DFT results

Formula; Symmetry; Method; Sliding barrier ΔE_slide [meV/Å^2]; Energy barrier for interlayer sliding at the more resistant gap if two exist [meV/Å^2]
ThIrC6; P6/mmm; r2SCAN+rVV10; 0.82; 0.82
TaS2Cl2; C2/m; r2SCAN+rVV10; 4.40; 4.40